DFT results

Compound	Space group	System	Theory	Remark	Result
spinel Mg2VO4	-	point defect Au_V, 1 in 4	PBEsol	doubtful	spin polarization ratio near the Fermi energy 42.86 %; total magnetic moment per cell 0.667 μB
MgCu2O3	Pmmn	Fe substituting for Mg, 1 in 8	r2SCAN	-	spin polarization ratio near the Fermi energy -25.57 %; total magnetic moment per cell 1.962 μB; largest local magnetic moment (spin contribution) 3.946 μB
MnCu2Zn6	No. 12	(010) facet, 3.8 Å film	vdW-DF-cx	not the ground state; doubtful	spin polarization ratio near the Fermi energy -25.02 %
Fe5Co4Si3	No. 44	-	PBEsol	doubtful	spin polarization ratio near the Fermi energy -20.19 %
Ni3In	P63/mmc	Au substituting for Ni, 1 in 18	PBEsol	doubtful	spin polarization ratio near the Fermi energy -12.74 %; total magnetic moment per cell 1.85 μB
ZrMnGe2	No. 129	(100) facet, 11.2 Å film	HSE06	doubtful	spin polarization ratio near the Fermi energy -9.92 %
VTe5	Cmcm	sheet, 1 layer	HSE06+D3(BJ)	doubtful	spin polarization ratio near the Fermi energy 50.01 %
HfTi2Al2	-	(100) film, about 7 Å thick (on the ordered crystal's own axes), with Mg for the outermost Al	r2SCAN	-	spin polarization ratio near the Fermi energy 11.81 %; largest local magnetic moment (spin contribution) 0.984 μB
Ru5Si3	No. 55	point defect Fe_Ru (next to 7 Ru and 6 Si), 1 in 20	AM05	-	spin polarization ratio near the Fermi energy -7.74 %; total magnetic moment per cell 2.905 μB; largest local magnetic moment (spin contribution) 2.301 μB
Ti5WMn4	No. 123	point defect Mn_W^{0}, 40-atom cell	PBEsol	doubtful	spin polarization ratio near the Fermi energy -17.66 %; largest local magnetic moment (spin contribution) 1.906 μB
Ti2FeRh5B2	No. 127	point defect Pd_Rh (14-fold site), 1 in 20	r2SCAN	doubtful	spin polarization ratio near the Fermi energy -22.51 %; total magnetic moment per cell 17.57 μB
L12 MnPt3	No. 221	point defect Ni_Mn, 1 in 8	OFR2	doubtful	spin polarization ratio near the Fermi energy 12.45 %; total magnetic moment per cell 30.53 μB
ScTi5Co6	No. 71	(001) facet, 18.9 Å film	PBEsol	doubtful	spin polarization ratio near the Fermi energy 7.42 %
Y2FeGa6	No. 225	(111) facet, 4.9 Å film	HSE06	doubtful	spin polarization ratio near the Fermi energy 45.13 %
CaCo2B2N	No. 139	(100) facet, 6.9 Å film	PBEsol	doubtful	spin polarization ratio near the Fermi energy -32.61 %
L21 TiCo2Al	-	point defect Cu_Co, 1 in 16	r2SCAN+rVV10	doubtful: the average over energy may be far from the value at the Fermi level itself, and can even change the other way	spin polarization ratio near the Fermi energy 69.19 %